rhombohedral Sc4RhPdGa2 (#166), W atom occupying a Sc lattice site (W_Sc) (next to 4 Ga, 3 Pd and 1 Rh), 1 out of 16; r²SCAN+SOC (remark: doubtful: it includes the strain energy of another functional's geometry); ΔE_sub: 2.57 eV
tetragonal Y3PdAg2 (#123), Ni atom occupying a Pd lattice site (Ni_Pd), 1 out of 4; r²SCAN; ΔE_sub: 1.21 eV
orthorhombic RbTe (#55), Ba atom occupying a Rb lattice site (Ba_Rb), 1 out of 16; HSE; ΔE_sub: -0.55 eV
trigonal In2NP (#156), C atom occupying a N lattice site (C_N) (site 1 of 3), 1 out of 9; r²SCAN+D3(BJ)-ATM; ΔE_sub: 2.17 eV